Simulation summary

L12 Fe$_{3}$Ge / DFT-LDA / magnetic moment per atom: 1.56 Bohr magnetons per atom; vs experiment: saturation moment per atom = 1.65 μB (cubic)
HfTiV$_{2}$O$_{8}$, sheet / MACE-MPA-0 (machine-learned potential) (remark: doubtful: the cell and its end members may not have kept one structure) / mixing energy relative to isostructural TiVO$_{4}$ and HfVO$_{4}$ sheets: 6.480 meV atom⁻¹
NaMgAs(001) slab in P4/nmm, t$_{film}$ = 21.6 Å / GGA-PBEsol (remark: doubtful: it includes the strain energy of another functional's geometry) / surface formation energy: 0.29 J/m²
ilmenite-type MnNiO$_{3}$, Co incorporated on the Ni sublattice (Co$_\text{Ni}$), 1/8 substitution / GGA-PBEsol / net spin magnetisation per cell: 7 μ_B / highest spin magnetic moment among all atomic sites: 2.463 μ_B
tungsten diselenide, Nb incorporated on the W sublattice (Nb$_\text{W}$) in a sheet, dopant: Nb, 11.1% / GGA-PBE (remark: doubtful: the moment doesn't fit the electron count, so bands are partly filled on this k-mesh) / net spin magnetisation per cell: 0.549 μ_B / highest spin magnetic moment among all atomic sites: 0.123 μ_B
Si3CGe2 in I-4m2, neutral Si-on-Ge antisite, 30-atom cell, from the pure elements / PET-MAD-S 1.6 (machine-learned potential) / formation enthalpy: -0.39 eV
η2-AlCu in C2/m / GGA-PBE / near-Fermi-level density of states (DOS, window half-width ≈ 0.4 eV): 0.182 states/eV per atom
SnSb$_{2}$S$_{2}$Te$_{2}$ in R3m, Se incorporated on the Te sublattice (Se$_\text{Te}$) (3-fold site), 1/8 substitution / PW91 (remark: doubtful: it includes the strain energy of another functional's geometry) / substitution energy: -0.13 eV
ordered Ge$_{0.25}$Si$_{0.75}$(100) slab in C2, 13.5 Å thick hydrogen-passivated film / DFT-LDA / WF: 4.32 eV
ordered Si$_{0.5}$Ge$_{0.5}$(100) slab in Pmma, 7.9 Å thick hydrogen-passivated film / HSE06@PBE / theoretical band gap E$_{g}$: 1.89 eV; vs experiment: Si0.5Ge0.5 (alloy, amorphous): optical gap = 1.45 eV (film, hydrogenated a-Si,Ge:H, about 50 at.% Ge, glow discharge, Tauc plot)
ordered AlAs$_{0.5}$P$_{0.5}$ in P-4m2 / DFT-LDA (remark: doubtful: it includes the strain energy of another functional's geometry) / enthalpy of mixing ΔH$_{mix}$ from the F-43m end members AlP and AlAs: 6.291 meV atom⁻¹
hexagonal sodium phosphide(0001) slab in P6$_{3}$/mmc, t$_{film}$ = 8.8 Å / HSE06@PBE (remark: doubtful: the k-mesh, or the interpolation on it, may be too coarse) / theoretical direct band gap: 1.106 eV
ScGa2AlO6 in R3, Sn substituting for Ga (site 2 of 2), 1 in 8 / GGA-PBEsol (remark: doubtful) / net spin magnetisation per cell: 0.480 μ_B / highest spin magnetic moment among all atomic sites: 0.160 μ_B
Ge3Sn in C2/m, As substituting for Ge (next to 2 Ge and 2 Sn), 1 in 24 / GGA-PBEsol / unit-cell edge length a: 15.50 angstrom / unit-cell parameter b: 4.160 angstrom / c-axis lattice parameter: 7.213 angstrom / average distance from the dopant site to its 4 nearest neighbors: 2.593 angstrom / volume change per atom: 0.402 %
ScGe2SbTe5 in P3m1, As substituting for Te (next to 3 Sb), 1 in 20 / rVV10 / unit-cell edge length a: 4.240 angstrom / c-axis lattice parameter: 17.54 angstrom / average distance from the dopant site to its 3 nearest neighbors: 2.780 angstrom / volume change per atom: -0.515 %
LiNbO3-type lithium tantalate(11-20) slab, t$_{film}$ = 5.2 Å / GGA-PBE / EA: 2.45 eV
wurtzite InN in P63mc, (10-10) surface, 12.4 Å film / rev-vdW-DF2 / theoretical band gap E$_{g}$: 0.19 eV; vs experiment: bulk InN (P63mc): band gap = 0.7 eV (300 K, direct)
Cu$_{3}$Al$_{2}$(001) slab in C2/m, t$_{film}$ = 8.5 Å / GGA-PBE / near-Fermi-level density of states (DOS, window half-width ≈ 0.2 eV): 0.343 states/eV per atom
TiGeSi$_{2}$O$_{8}$ in C2 / GGA-PBEsol / static dielectric constant κ: 5.0
w-boron nitride(11-20) slab in P6$_{3}$mc, t$_{film}$ = 10.2 Å / r²SCAN / ionization potential: 6.94 eV
titanium monoselenide(001) slab in Pnma, t$_{film}$ = 12.3 Å / r²SCAN / WF: 3.96 eV
RbZnBr$_{3}$ in P6$_{3}$/mmc / PET-OMat-S (machine-learned potential) / ΔH$_{f}$: -1.34 eV per atom
ruthenium aluminide, (110) film, about 12 Å thick, with zirconium in place of the outermost aluminum / GGA-PBE / near-Fermi-level density of states (DOS, window half-width ≈ 0.2 eV): 0.767 states/eV per atom
ordered Sn$_{0.625}$Ge$_{0.375}$ in P-43m / r²SCAN (remark: doubtful: it includes the strain energy of another functional's geometry) / ΔH$_{mix}$ from the Fd-3m end members Ge and Sn: 41.09 meV atom⁻¹